First-principles data

[PBE] TaNbAsP (space group Imm2), (010) surface, 10.2 Å film: mean density of states in a window of roughly ±0.2 eV centred on EF = 0.527 states/eV per atom
[PBE] NaCu3TiSe4 (space group P-43m), Mg substituting for Na, 1 in 4: substitution energy E_sub = 1.22 eV
[PBE+D3(BJ)] V2PAsS6 (space group Cm): volume per atom = 19.3 Å^3/atom
[PBEsol] δ′-Ti₂N, (001) slab, 8.8 Å slab: work function φ = 3.62 eV
[PBE] 2H-SiC (space group #186), (101̄0) slab, 10.7 Å thick hydrogen-passivated film: ionization potential (IP) = 4.95 eV
[PBE] W3Ge2Si4 (space group C2/m), (100) surface, 17.8 Å film: work function φ = 4.64 eV
[RPBE] Zr₄C₃N (space group #166): mean density of states in a window of roughly ±0.4 eV centred on EF = 0.172 states/eV per atom
[PBE] In2AlN3 (space group Cmc21), (100) surface, 10.3 Å film: surface energy per unit area = 1.42 J m-2